Simulation summary

PBEsol gives CaPtAs2 (space group Cmcm) a density of states within about 0.2 eV of the Fermi level of 0.317 states/eV per atom. HSE06 predicts that MoNb7 (space group P4/mmm) ((110) in-plane biaxial strain of +1.5%) has a density of states within about 0.2 eV of the Fermi level of 1.034 states/eV per atom and a mean in-plane stress, positive in tension of 2.430 GPa. HSE03 predicts that AuZnSb (space group P6_3mc) has a density of states within about 0.2 eV of the Fermi level of 0.326 states/eV per atom. LDA gives PtCo4Mo (space group F-43m) ((001) in-plane biaxial strain of +2%) a density of states within about 0.2 eV of the Fermi level of 1.527 states/eV per atom, a spin polarisation near the Fermi level of -55.16 % and a largest spin moment on one atom of 0.650 μB. PBEsol predicts that WTa3B3 (space group R3m) has a density of states within about 0.2 eV of the Fermi level of 0.434 states/eV per atom. vdW-DF3-opt1 predicts that Nb2TaS3Se3 (space group P3m1) has a density of states within about 0.2 eV of the Fermi level of 0.624 states/eV per atom. LDA gives Fe5Al3 (space group Im-3m) (+1% biaxial strain in the (001) plane) a density of states within about 0.2 eV of the Fermi level of 0.940 states/eV per atom, a spin polarisation near the Fermi level of -40.15 %, a largest spin moment on one atom of 2.077 μB, a magnetocrystalline anisotropy (positive for an easy axis) of 0.008 meV/atom, a magnetocrystalline anisotropy per volume (positive for an easy axis) of 0.116 MJ/m³ and an orbital moment of the most magnetic element of 0.030 μB. r²SCAN gives Pd4MnY2As3 (space group P-4m2) a density of states within about 0.2 eV of the Fermi level of 0.427 states/eV per atom, a spin polarisation near the Fermi level of 13.85 % and a largest spin moment on one atom of 4.126 μB.